Calculated properties

crystal	space group	system	method	remark	computed maximum gap around the Fermi energy [eV]
B3 Ca4 Li1 N6	Im-3m, no. 229	neutral H interstitial defect, calculated in a cell of 28 atoms	DSH	doubtful	1.716